Calculated properties

| Formula | Symmetry | System | Theory | Remark | ⁶⁹Ga quadrupole coupling constant [MHz] | Atomic spin population (Voronoi partitioning) [electrons] |
|---|---|---|---|---|---|---|
| wurtzite gallium mononitride | P6_3mc | interstitial platinum, charge +3, spin 1/2, about C1 symmetry, nucleus: Ga with 4 N at 1.82 to 2.22 Å, 1 Pt at 2.40 Å and 2 Ga at 2.63 to 2.73 Å, 2.4 Å from the atom with the most spin | PBEsol on HSE06 geometries | this charge is never the stable one | -55.6 | -0.001 |